Simulation summary

formula  case  functional  remark  result
a shorted capacitor of wurtzite ZnO (0001) between Co(0001) electrodes  8 cation planes thick, hcp Co strained to fit the film, abrupt single-domain model, at the interface that the polarization points toward  r²SCAN+rVV10  not checked against measurements; an electrode reconstructed  interlayer spacing between the last cation layer of the film and the first electrode layer 2.30 Å; out-of-plane buckling of the electrode's atomic layer adjacent to the film 0.18 Å; net charge of the nearer electrode half by Bader partitioning, normalised to interface area -0.86 e/nm²; mean magnetic moment in the electrode's first plane 1.84 μB; average net charge on the film's outermost oxygen atoms from Bader analysis -1.24 e; max. height of film O above the film's terminating cation layer -0.70 Å
short-circuited Ir(111)/Hf₀.₅Zr₀.₅O₂(111)/Ir(111) capacitor with the film in the ferroelectric Pca2_1 phase  6 cation planes thick, ordered alloy, fcc Ir strained to fit the film, abrupt single-domain model, polarization counted from cubic fluorite, with 1/2 O added and 1/2 H added for each outermost cation at its top interface, polarized toward the top interface, at the interface that the polarization points toward  r²SCAN+rVV10  not checked against measurements; the film reconstructed here  interlayer spacing between the last cation layer of the film and the first electrode layer 3.21 Å; out-of-plane buckling of the electrode's atomic layer adjacent to the film 0.18 Å; net charge of the nearer electrode half by Bader partitioning, normalised to interface area 1.70 e/nm²; average net charge on the film's outermost hydrogen atoms from Bader analysis 0.20 e; average net charge on the film's outermost oxygen atoms from Bader analysis -1.22 e; max. height of film H above the film's terminating cation layer 1.70 Å
tetragonal P4mm BaTiO₃(001) ferroelectric capacitor with Pt(001) electrodes under short-circuit boundary conditions  17 cation planes thick, ending in BaO, fcc Pt strained to fit the film, abrupt single-domain model, with Sr in place of all the outermost cations at its top interface, polarized away from the top interface, at the interface that the polarization points away from  r²SCAN+rVV10  not checked against measurements  interlayer spacing between the last cation layer of the film and the first electrode layer 2.65 Å; out-of-plane buckling of the electrode's atomic layer adjacent to the film 0.42 Å; net charge of the nearer electrode half by Bader partitioning, normalised to interface area -0.12 e/nm²; average net charge on the film's outermost oxygen atoms from Bader analysis -1.18 e; max. height of film O above the film's terminating cation layer 0.38 Å
ferroelectric Pca2_1 Hf₀.₅Zr₀.₅O₂(001) film sandwiched between N-terminated TiN(111) electrodes under short-circuit conditions  8 cation planes thick, ordered alloy, rock-salt TiN strained to fit the film, abrupt single-domain model, polarization counted from cubic fluorite, with 1/2 O added for each outermost cation at its top interface, polarized away from the top interface, at the interface that the polarization points toward  r²SCAN+rVV10  not checked against measurements; an electrode reconstructed; the film reconstructed here  interlayer spacing between the last cation layer of the film and the first electrode layer 2.17 Å; out-of-plane buckling of the electrode's atomic layer adjacent to the film 0.15 Å; net charge of the nearer electrode half by Bader partitioning, normalised to interface area -2.33 e/nm²; average net charge on the film's outermost oxygen atoms from Bader analysis -1.26 e; max. height of film O above the film's terminating cation layer 0.56 Å
(001)-oriented polar orthorhombic ZrO₂ (space group Pca2_1) between short-circuited (110)-oriented tungsten electrodes  8 cation planes thick, bcc W strained to fit the film, abrupt single-domain model, polarization counted from cubic fluorite, with 1/2 O added and 1/2 H added for each outermost cation at its top interface, polarized toward the top interface, at the interface that the polarization points away from  r²SCAN+rVV10  not checked against measurements  interlayer spacing between the last cation layer of the film and the first electrode layer 2.77 Å; out-of-plane buckling of the electrode's atomic layer adjacent to the film 0.25 Å; net charge of the nearer electrode half by Bader partitioning, normalised to interface area 3.05 e/nm²; average net charge on the film's outermost oxygen atoms from Bader analysis -1.26 e; max. height of film O above the film's terminating cation layer 1.38 Å
wurtzite Al₀.₆₇Sc₀.₃₃N(0001) film sandwiched between two Pt(111) electrodes under short-circuit boundary conditions  8 cation planes thick, ordered alloy with zigzag chains of the rarer cation, fcc Pt strained to fit the film, abrupt single-domain model, with Hf in place of all the outermost cations at its top interface, polarized toward the top interface, at the interface that the polarization points toward  r²SCAN+rVV10  not checked against measurements  interlayer spacing between the last cation layer of the film and the first electrode layer 2.27 Å; out-of-plane buckling of the electrode's atomic layer adjacent to the film 0.08 Å; net charge of the nearer electrode half by Bader partitioning, normalised to interface area -7.98 e/nm²; average net charge on the film's outermost nitrogen atoms from Bader analysis -1.82 e; max. height of film N above the film's terminating cation layer -0.86 Å
Pd(111)/Al₀.₆₇Sc₀.₃₃N(0001)/Pt(111) capacitor, listed top to bottom, with wurtzite Al₀.₆₇Sc₀.₃₃N, short-circuited  8 cation planes thick, ordered alloy with zigzag chains of the rarer cation, fcc Pt and fcc Pd strained to fit the film, abrupt single-domain model, polarized toward the top interface, at the interface that the polarization points away from  r²SCAN+rVV10  not checked against measurements  interlayer spacing between the last cation layer of the film and the first electrode layer 2.57 Å; out-of-plane buckling of the electrode's atomic layer adjacent to the film 0.39 Å; net charge of the nearer electrode half by Bader partitioning, normalised to interface area 0.47 e/nm²; average net charge on the film's outermost nitrogen atoms from Bader analysis -1.82 e; max. height of film N above the film's terminating cation layer 0.50 Å
(001)-oriented polar orthorhombic HfO₂ (space group Pca2_1) between short-circuited (110)-oriented tungsten electrodes  8 cation planes thick, bcc W strained to fit the film, abrupt single-domain model, polarization counted from cubic fluorite, with 1 O added for each outermost cation at its top interface, polarized toward the top interface, at the interface that the polarization points toward  r²SCAN+rVV10  not checked against measurements  interlayer spacing between the last cation layer of the film and the first electrode layer 2.75 Å; out-of-plane buckling of the electrode's atomic layer adjacent to the film 0.50 Å; net charge of the nearer electrode half by Bader partitioning, normalised to interface area 7.19 e/nm²; average net charge on the film's outermost oxygen atoms from Bader analysis -1.24 e; max. height of film O above the film's terminating cation layer 1.34 Å
wurtzite Al₀.₆₇Sc₀.₃₃N(0001) film sandwiched between two Mo(110) electrodes under short-circuit boundary conditions  8 cation planes thick, ordered alloy with zigzag chains of the rarer cation, bcc Mo strained to fit the film, abrupt single-domain model, with Sc in place of all the outermost cations at its top interface, polarized toward the top interface, at the interface that the polarization points toward  r²SCAN+rVV10  not checked against measurements  interlayer spacing between the last cation layer of the film and the first electrode layer 2.88 Å; out-of-plane buckling of the electrode's atomic layer adjacent to the film 0.10 Å; net charge of the nearer electrode half by Bader partitioning, normalised to interface area -4.02 e/nm²; average net charge on the film's outermost nitrogen atoms from Bader analysis -1.88 e; max. height of film N above the film's terminating cation layer -0.66 Å
CoAl(001)/PbZr₀.₅Ti₀.₅O₃(001)/CoAl(001) capacitor (P4mm film, Co-terminated electrodes) under short-circuit boundary conditions  16 cation planes thick, ending in (Zr,Ti)O2 below and PbO above, ordered alloy, CsCl-type CoAl strained to fit the film, abrupt single-domain model, polarized away from the top interface, at the interface that the polarization points toward  r²SCAN+rVV10  not checked against measurements  interlayer spacing between the last cation layer of the film and the first electrode layer 1.69 Å; out-of-plane buckling of the electrode's atomic layer adjacent to the film 0.00 Å; net charge of the nearer electrode half by Bader partitioning, normalised to interface area -0.22 e/nm²; average net charge on the film's outermost oxygen atoms from Bader analysis -1.25 e; max. height of film O above the film's terminating cation layer -0.27 Å
zero-bias junction of w-Ga₀.₆₇Sc₀.₃₃N(0001) with N-terminated ZrN(111) on both sides  8 cation planes thick, ordered alloy with zigzag chains of the rarer cation, rock-salt ZrN strained to fit the film, abrupt single-domain model, at the interface that the polarization points toward  r²SCAN+rVV10  not checked against measurements; an electrode reconstructed  interlayer spacing between the last cation layer of the film and the first electrode layer 2.02 Å; out-of-plane buckling of the electrode's atomic layer adjacent to the film 0.01 Å; net charge of the nearer electrode half by Bader partitioning, normalised to interface area -3.81 e/nm²; average net charge on the film's outermost nitrogen atoms from Bader analysis -1.69 e; max. height of film N above the film's terminating cation layer -0.53 Å
a shorted capacitor of tetragonal (P4mm) KNbO3 (001) between Ir(001) electrodes  16 cation planes thick, ending in NbO2 below and KO above, fcc Ir strained to fit the film, abrupt single-domain model, polarized toward the top interface, reached by spontaneous reversal from the opposite polarity, at the interface that the polarization points away from  r²SCAN+rVV10  not checked against measurements  interlayer spacing between the last cation layer of the film and the first electrode layer 2.11 Å; out-of-plane buckling of the electrode's atomic layer adjacent to the film 0.01 Å; net charge of the nearer electrode half by Bader partitioning, normalised to interface area 0.18 e/nm²; average net charge on the film's outermost oxygen atoms from Bader analysis -1.14 e; max. height of film O above the film's terminating cation layer 0.03 Å
wurtzite Al₀.₈₆B₀.₁₄N(0001) film sandwiched between two Pt(111) electrodes under short-circuit boundary conditions  8 cation planes thick, ordered alloy with zigzag chains of the rarer cation, fcc Pt strained to fit the film, abrupt single-domain model, at the interface that the polarization points away from  r²SCAN+rVV10  not checked against measurements; an electrode reconstructed  interlayer spacing between the last cation layer of the film and the first electrode layer 2.63 Å; out-of-plane buckling of the electrode's atomic layer adjacent to the film 0.52 Å; net charge of the nearer electrode half by Bader partitioning, normalised to interface area 1.22 e/nm²; average net charge on the film's outermost nitrogen atoms from Bader analysis -1.93 e; max. height of film N above the film's terminating cation layer 0.58 Å
zero-bias junction of w-AlN(0001) with Ti-terminated TiN(111) on both sides  8 cation planes thick, rock-salt TiN strained to fit the film, abrupt single-domain model, with 1/3 N added for each outermost cation at its top interface, polarized toward the top interface, at the interface that the polarization points away from  r²SCAN+rVV10  not checked against measurements  interlayer spacing between the last cation layer of the film and the first electrode layer 2.62 Å; out-of-plane buckling of the electrode's atomic layer adjacent to the film 0.00 Å; net charge of the nearer electrode half by Bader partitioning, normalised to interface area 5.43 e/nm²; average net charge on the film's outermost nitrogen atoms from Bader analysis -2.27 e; max. height of film N above the film's terminating cation layer 0.59 Å
a shorted capacitor of polar (Pca21) ZrO2 (001) between Mo(110) electrodes  8 cation planes thick, bcc Mo strained to fit the film, abrupt single-domain model, polarization counted from cubic fluorite, with 1/2 H added for each outermost cation at its top interface, polarized away from the top interface, at the interface that the polarization points away from  r²SCAN+rVV10  not checked against measurements  interlayer spacing between the last cation layer of the film and the first electrode layer 2.81 Å; out-of-plane buckling of the electrode's atomic layer adjacent to the film 0.28 Å; net charge of the nearer electrode half by Bader partitioning, normalised to interface area 4.34 e/nm²; average net charge on the film's outermost hydrogen atoms from Bader analysis -0.49 e; average net charge on the film's outermost oxygen atoms from Bader analysis -1.24 e; max. height of film H above the film's terminating cation layer 1.73 Å
wurtzite Al₀.₆₇Sc₀.₃₃N(0001) film sandwiched between two W(110) electrodes under short-circuit boundary conditions  8 cation planes thick, ordered alloy with zigzag chains of the rarer cation, bcc W strained to fit the film, abrupt single-domain model, with 1/3 N removed for each outermost cation at its top interface, polarized away from the top interface, at the interface that the polarization points toward  r²SCAN+rVV10  not checked against measurements  interlayer spacing between the last cation layer of the film and the first electrode layer 2.61 Å; out-of-plane buckling of the electrode's atomic layer adjacent to the film 0.36 Å; net charge of the nearer electrode half by Bader partitioning, normalised to interface area -3.79 e/nm²; average net charge on the film's outermost nitrogen atoms from Bader analysis -2.21 e; max. height of film N above the film's terminating cation layer -0.33 Å
ferroelectric Pca2_1 Hf₀.₅Zr₀.₅O₂(001) film sandwiched between Ta-terminated TaN(111) electrodes under short-circuit conditions  8 cation planes thick, ordered alloy, rock-salt TaN strained to fit the film, abrupt single-domain model, polarization counted from cubic fluorite, with 1/2 O added and 1/2 H added for each outermost cation at its top interface, polarized toward the top interface, at the interface that the polarization points toward  r²SCAN+rVV10  not checked against measurements; an electrode reconstructed  interlayer spacing between the last cation layer of the film and the first electrode layer 2.77 Å; out-of-plane buckling of the electrode's atomic layer adjacent to the film 0.49 Å; net charge of the nearer electrode half by Bader partitioning, normalised to interface area 5.93 e/nm²; average net charge on the film's outermost hydrogen atoms from Bader analysis -0.57 e; average net charge on the film's outermost oxygen atoms from Bader analysis -1.30 e; max. height of film H above the film's terminating cation layer 2.13 Å
a shorted capacitor of polar (Pca21) Hf0.5Zr0.5O2 (001) between W(110) electrodes  8 cation planes thick, ordered alloy, bcc W strained to fit the film, abrupt single-domain model, polarization counted from cubic fluorite, with Ti in place of the metal of the electrode's first plane at its top interface, polarized toward the top interface, at the interface that the polarization points toward  r²SCAN+rVV10  not checked against measurements; the film reconstructed here  interlayer spacing between the last cation layer of the film and the first electrode layer 2.61 Å; out-of-plane buckling of the electrode's atomic layer adjacent to the film 0.43 Å; net charge of the nearer electrode half by Bader partitioning, normalised to interface area 5.82 e/nm²; average net charge on the film's outermost oxygen atoms from Bader analysis -1.41 e; max. height of film O above the film's terminating cation layer 1.50 Å
ferroelectric Pca2_1 ZrO₂(001) film sandwiched between Ti-terminated TiN(111) electrodes under short-circuit conditions  8 cation planes thick, rock-salt TiN strained to fit the film, abrupt single-domain model, polarization counted from cubic fluorite, with 1/2 N added for each outermost cation at its top interface, polarized away from the top interface, at the interface that the polarization points away from  r²SCAN+rVV10  not checked against measurements  interlayer spacing between the last cation layer of the film and the first electrode layer 2.79 Å; out-of-plane buckling of the electrode's atomic layer adjacent to the film 0.13 Å; net charge of the nearer electrode half by Bader partitioning, normalised to interface area 9.87 e/nm²; average net charge on the film's outermost nitrogen atoms from Bader analysis -1.77 e; average net charge on the film's outermost oxygen atoms from Bader analysis -1.38 e; max. height of film N above the film's terminating cation layer 1.54 Å
short-circuited Ru/wz-Al₀.₆₇Sc₀.₃₃N/Ru heterostructure with all layers (0001)-oriented  8 cation planes thick, ordered alloy with zigzag chains of the rarer cation, hcp Ru strained to fit the film, abrupt single-domain model, with 2/3 N added for each outermost cation at its top interface, polarized away from the top interface, at the interface that the polarization points away from  r²SCAN+rVV10  not checked against measurements  interlayer spacing between the last cation layer of the film and the first electrode layer 3.16 Å; out-of-plane buckling of the electrode's atomic layer adjacent to the film 0.53 Å; net charge of the nearer electrode half by Bader partitioning, normalised to interface area 5.13 e/nm²; average net charge on the film's outermost nitrogen atoms from Bader analysis -1.36 e; max. height of film N above the film's terminating cation layer 2.19 Å